Simulation summary

We ran transition-state theory on rev-vdW-DF2//r2SCAN+rVV10 (no better than guessing on published processes) on the initial uptake of tetrakis(dimethylamido)hafnium after the inhibitor butanal (100 Pa; a full layer wherever it stays) on bare W(110) vs. AlN(0001), surface Al atoms ¾ NH2-capped and ¼ NH3-capped (precursor pressure at the surface 10 Pa) (remark: this method missed its lab check on sticking probabilities; first steps on ideal surfaces, not a film's selectivity; this approach missed its lab check on selectivity; uptake on AlN is rough; uptake on W(110) may be too high) and found that its decadic logarithm of the uptake rate ratio r(W(110))/r(AlN) at 150 °C is -8.3, its decadic logarithm of the uptake rate ratio r(W(110))/r(AlN) at 250 °C is -7.2 and its decadic logarithm of the uptake rate ratio r(W(110))/r(AlN) at 350 °C is -6.4.